First-principles data

Hf3ZrCN2 [R3m], Cl substituting for N (next to 6 Hf), 1 in 8 by HSEsol -> density of states within about 0.4 eV of the Fermi level 0.337 states/eV per atom
Rh3CuAl2 [P4/mmm], V_Rh^{0} (8-fold site), 24-atom simulation cell by r²SCAN -> density of states within about 0.4 eV of the Fermi level 0.464 states/eV per atom
NaTmS2 [R-3m], Zr substituting for Tm, 25% Zr by HSE -> density of states within about 0.4 eV of the Fermi level 0.267 states/eV per atom, spin polarisation near the Fermi level -86.57 %, net spin moment of the cell 5.003 μB, largest spin moment on one atom 1.937 μB
Mg4Au2Sn [R-3m], Pb_Sn, substituted fraction x = 1/4 by GGA-PBEsol -> density of states within about 0.4 eV of the Fermi level 0.339 states/eV per atom